At the HSE06 with spin–orbit coupling level, electrons as charge carriers in cubic Ag4SO4Te (P213) shows a Seebeck coefficient (1e+18 cm⁻³ doping, 600 K) of -445 μV/K, a Seebeck coefficient (1e+19 cm⁻³ doping, 600 K) of -252 μV/K and a Seebeck coefficient (1e+20 cm⁻³ doping, 600 K) of -93 μV/K.